DFT results

Co at the Σ7 (321)[-111] symmetric tilt grain boundary in fcc Rh, substituting for Rh 1.4 Å from the boundary plane, one solute atom per 0.81 nm² by r²SCAN (remark: this method missed its lab check) -> energy of the segregated solute minus that of the solute on a substitutional site in bulk Rh 0.03 eV